Crystal; Symmetry; System; Method; Result
Ba2F5; Ibam; -; PET-MAD-S 1.6 (machine-learned potential); bulk modulus B0 56 GPa
hexagonal dihafnium sulfide (Hf2S); P63/mmc; substitutional gallium impurity at the hafnium site, 1 in every 16 substituted; DFT-r2SCAN; "cell parameter a 3.368 Å; c 11.80 Å; average distance from the impurity site to the 3 nearest atoms 2.758 Å; relative change in volume per atom -0.296 %"